Computed values

SiH2I2 adsorbed on Si-terminated tetragonal MoSi2(112) | rev-vdW-DF2 (remark: this method missed its lab check on binding energies) | harmonic free energy of adsorption at 10 Pa (200 °C): 0.65 eV | harmonic free energy of adsorption at 10 Pa (300 °C): 0.91 eV | harmonic free energy of adsorption at 10 Pa (400 °C): 1.16 eV